DFT results

- As-site vacancy near the interface of Al2O3 atop As-terminated GaAs(001), 6.5 Å into the GaAs from interface 1, the upper As-terminated (001) face of GaAs against Al2O3, at a site bonded to 4 Ga: DFT-HSE06 (remark: one site in one model; the defect moves or rebonds away from this site; not converged with the cell's size; this method missed its lab check) transition level above valence band of GaAs (-1/-3) 0.82 eV, transition level below conduction band of GaAs (-1/-3) 0.43 eV, transition level above valence band of amorphous Al2O3 (-1/-3) 4.76 eV, transition level below conduction band of amorphous Al2O3 (-1/-3) 0.68 eV